DFT results

[DD-RSH-CAM] monoclinic AcBi3S6 (space group P2_1/m, No. 11), Bi_S, Wyckoff 2e, x = 0.1, y = 0.25, z = 0.93 (remark: further charges may be stable): transition level above valence band (+3/0) = 0.70 eV, transition level below conduction band (+3/0) = 1.39 eV, transition level above valence band (0/-1) = 0.82 eV, transition level below conduction band (0/-1) = 1.27 eV
[r2SCAN] C15 LaPt2 (1 1 0) (space group Fd-3m, No. 227), Pt-terminated, with LaPt beneath: work function = 4.09 eV
[HSE06] Zn4TeSe3 (space group P-43m), (110) surface, ending in Zn2TeSe over Zn2Se2, from the bulk band edges: electron affinity = 3.95 eV
[r²SCAN with HSE06 band edges] InAlP2 (space group I-42d), P vacancy (remark: further charges may be stable): emission width at 300 K (hole capture at charge -1) = 0.37 eV
[r2SCAN] LaNiZn (space group P-62m), (0001) surface, ending in Ni2Zn3 over La3Ni: work function = 3.95 eV
[r²SCAN+rVV10 with HSE06 band edges] tetragonal Ba3TiS5 (space group I4/mcm, No. 140), V_S, 4c site (0, 0, 0), most favorable growth conditions for this defect (remark: further charges may be stable): formation energy with Fermi level at valence band top (charge +2) = -2.19 eV, formation energy with Fermi level at valence band top (charge +1) = -0.27 eV, formation energy with Fermi level at valence band top (charge 0) = 1.89 eV
[r²SCAN+rVV10 with HSE06 band edges] zinc-blende cadmium selenide, Y_Cd, under the most favorable growth conditions for the defect: formation energy with Fermi level at valence band top (charge +1) = -0.47 eV, formation energy with Fermi level at valence band top (charge 0) = 1.04 eV
[r²SCAN with HSE06 band edges] tetragonal Hf3GeO8 (space group I-42m, No. 121), Hf_i (remark: further charges may be stable): unpaired electrons (charge +4) = 0.00, unpaired electrons (charge +3) = 1, unpaired electrons (charge +2) = 0.00, unpaired electrons (charge +1) = 1, unpaired electrons (charge 0) = 0.00
[r²SCAN+rVV10 with HSE06 band edges] orthorhombic Sr2GaAlSe5 (space group Cmc2_1, No. 36), Mg_Al, under the most favorable growth conditions for the defect (remark: further charges may be stable): formation energy with Fermi level at valence band top (charge +1) = 0.58 eV, formation energy with Fermi level at valence band top (charge 0) = 0.24 eV, formation energy with Fermi level at valence band top (charge -1) = 0.63 eV
[r²SCAN+rVV10 with HSE06 band edges] hexagonal cadmium sulfide (space group P6_3mc, No. 186), S_Cd, 2b site (1/3, 2/3, 0.25): transition level above valence band (-1/-2) = 1.91 eV, transition level below conduction band (-1/-2) = 0.27 eV
[r²SCAN+rVV10] triclinic C8H18Cu3N12O6S2 (1 0 -1) (space group P-1, No. 2), N-terminated, with CuHO beneath: surface energy = 0.21 J/m2
[HSE06] h-BN (space group P63/mmc), B on N's site next to C on N's site (remark: B_N–C_N(-3) may not be converged): binding energy (positive if they attract) (Fermi level at the conduction band's bottom) = -1.83 eV
[r2SCAN] orthorhombic CoIrZn6 (0 1 0) (space group Pmm2, No. 25), terminated by 1.5 Zn (out of 2 Zn), with IrZn beneath: work function = 3.92 eV
[r2SCAN] CaMg4Si3 (space group P4/mmm), (001) surface, ending in half a plane of Ca over Si: outer atoms move out from slab middle (Ca) = -0.20 Å
[r²SCAN with HSE06 band edges] Ca(OH)Cl (space group P63mc), interstitial Ca, in the growth that favours it most (remark: further charges may be stable): formation energy with Fermi level in mid gap = 2.28 eV
[r2SCAN] antiperovskite Mn3IrN (1 1 1), terminated by half a layer of N, with Mn3Ir beneath: work function = 4.91 eV